Calculated properties

a parallel bilayer of Sb2Te3 with its upper layer shifted 5/6 of the cell's long diagonal from AbCaB BcAbC stacking (sites lettered from the bottom, anions in capitals, AbCaB CaBcA is at 1/3) was studied in r²SCAN+rVV10 (remark: not checked against measurements), where its energy relative to AbCaB CaBcA stacking equals 92.96 meV per unit cell and its d_int (distance between the layers' facing atomic planes) equals 3.628 Å.